At the TASK level, an As dangling bond (backed by one As, one Ga and one In) with O in place of the As near the interface of Al2O3 on As-terminated In0.5Ga0.5As(001) (0.9 Å into the In0.5Ga0.5As from interface 1, the upper As-terminated (001) face of In0.5Ga0.5As against Al2O3) (remark: one site in one model; shallow levels aren't counted; includes a wider rearrangement of the stack) shows a stable charge across the gap of In0.5Ga0.5As of -2 e.